Computed values

We ran r2SCAN meta-GGA on Sc₆Ni₂Si [#71] and found that its net magnetization is 0.0 Bohr magnetons per atom.
We ran r²SCAN+rVV10 on Mg₆Se₅S [#12] and found that its bulk modulus B is 70 GPa.
We ran phonons at Γ and the response to a field (r²SCAN+rVV10) on Ga2SbP [I-42d] and found that its low-frequency dielectric constant used as input to AMSET is 13.8 and its effective polar optical phonon energy ħω_po is 39 meV.
When HfTa₃C₄ [#65] is calculated with r2SCAN meta-GGA, the net magnetization is 0.0 Bohr magnetons per atom.
We ran r²SCAN+rVV10 on RhSbAs [#14] and found that its mass density is 8.50 g cm⁻³, its signed distance to the hull of all other phases (positive above) is -25 meV atom⁻¹ and its cohesive energy of the solid is 4.46 eV atom⁻¹. Measurements on RhSbAs (P21/c) find a density of 8.55 g/cm³ (arsenopyrite, 298 K).
We ran r²SCAN+U on MgMn₂(PO₄)₂F₂ [#2] and found that its largest atom-resolved magnetic moment is 3.39 μB, its μ0M is 0.00 T and its E(lowest non-FM order) − E(FM) is -14 meV per magnetic atom.
We ran Boltzmann equation in r²SCAN+rVV10 on wurtzite LaN [P63mc] and found that its off-diagonal share of the lattice thermal conductivity at room temperature from r2SCAN Boltzmann transport is 0.35 %, its κL,max/κL,min at room temperature (r2SCAN, BTE) is 1.45, its smallest eigenvalue of the κL tensor at room temperature (r2SCAN-BTE) is 22.86 W/m-K, its mean relative phonon linewidth at room temperature (BTE, r2SCAN) is 1.56 %, its average κL at room temperature (BTE, r2SCAN) is 26.32 W/m-K and its orientationally averaged lattice contribution to the thermal conductivity for a crystallite size of 20 nm at room temperature (vdW-corrected r2SCAN) is 7.55 W/m-K.
When Dy6Pt2O [P21/c] is calculated with Boltzmann equation in r²SCAN (remark: without scattering by electrons or spins; metallic, and in good metals electrons carry most of the heat; the lattice part leaves out scattering by electrons, so may be too high), the κL,max/κL,min at room temperature (r2SCAN, BTE) is 1.16, the smallest eigenvalue of the κL tensor at room temperature (r2SCAN-BTE) is 1.00 W/m-K and the average lattice thermal conductivity at room temperature (r2SCAN) is 1.1 W/m-K.
We ran r2SCAN meta-GGA on CsCl-type quicklime and found that its formation enthalpy is -2.7 eV atom⁻¹. When CaO (cubic, Fm-3m) is measured, the formation enthalpy is -635.5 kJ/mol, or -3.293 eV/atom (293 K).
When Lu₆Te₂S [#14] is calculated with DFT (PBEsol), the resistivity ρ at 300 K is 206 μΩ·cm.
We ran AMSET (on r²SCAN's bands) on KMgBO₃ [#198] and found that its electron mobility in the photodiode is 22.0 cm²/Vs and its μp in the photodiode is 1.5 cm²/Vs.
We ran r²SCAN+rVV10 on In₄S (301) [#87] and found that its electron work function is 4.0 eV.
When (CH9N6)(C2H3O2N6) [P-1] is calculated with HSE06+D3, the net magnetization is 0.0 Bohr magnetons per atom.
We ran r2SCAN meta-GGA on LaMnSbO [P4/nmm] and found that its net magnetization is 0.0 Bohr magnetons per atom.
When Bi₆Zn₂Ru₈O₂₇ [#5] is calculated with r2SCAN meta-GGA, the mean atomic volume is 12 Å³/atom.
When Sc₃Ge₂S [#71] is calculated with r2SCAN meta-GGA, the calculated band-gap energy is 0.0 eV.
We ran r2SCAN meta-GGA on magnesium sulphide (MgS) [#216] and found that its mass density is 2.06 g cm⁻³, its signed distance to the hull of all other phases (positive above) is 31 meV atom⁻¹ and its cohesive energy of the solid is 3.98 eV atom⁻¹. As measured, MgS (Fm-3m) has a cohesive energy of 185 kcal/mol, or 4.01 eV per atom (six-coordinate structure). As measured, MgS (cubic, Fm-3m) has a density of 2.68 g/cm³ (theoretical density).
When Mn₂FeCr₃O₈ [#166] is calculated with HSE06, on the structure from r²SCAN+U, the high-frequency relative permittivity is 4.66.
When Th2S3-type titanium sesquioxide is calculated with an independent-particle absorption spectrum (r²SCAN, shifted to HSE06's gap), the calculated optical absorption edge minus bandgap is 0.17 eV, the birefringence Δn at 589 nm is 0.304 and the n(589 nm) is 3.43.
We ran r²SCAN+rVV10 on V₃MoO₆ [#155] and found that its formation enthalpy is -2.5 eV atom⁻¹.
We ran rev-vdW-DF2 on SrRu₂As₂ [#139] and found that its formation enthalpy is -0.7 eV atom⁻¹.
When Y₃Ru₂Cu [#123] is calculated with r2SCAN meta-GGA, the formation enthalpy is -0.3 eV atom⁻¹.
When Cu₂HgGeTe₃S [#8] (temperature: 300) is calculated with HSE06 hybrid DFT (remark: k-mesh untested), the phonon thermal conductivity in the direction of highest conductivity at room temperature from HSE06 Boltzmann transport calculations is 1.58 W/m-K, the HSE06-BTE average κ_lat at room temperature with no isotope scattering is 1.50 W/m-K, the phonon thermal conductivity along a at room temperature from the BTE with HSE06 force constants is 1.55 W/m-K, the κ_lat along the b axis at room temperature from the phonon Boltzmann equation in HSE06 is 1.55 W/m-K and the κL,c (300 K, BTE, HSE06) is 1.49 W/m-K.
We ran r2SCAN meta-GGA on CaPrSi₃ (11-1) [#11] and found that its γ_surf is 0.8 J m⁻².